When a pair made of N replacing As and antisite Ga on the As sublattice (N_As–Ga_As) in ZB gallium arsenide (charge +1, spin 1/2, about C1 symmetry, nucleus: As with 4 Ga at 2.45 to 2.47 Å, 3.83 Å from the atom with the most spin) is calculated with DD-PBE0 on HSE06 geometries (remark: the isotropic part lacks core polarization), the isotropic ⁷⁵As hyperfine coupling a is 25.8 MHz and the axial ⁷⁵As hyperfine coupling b (A∥ = a + 2b) is 16.5 MHz.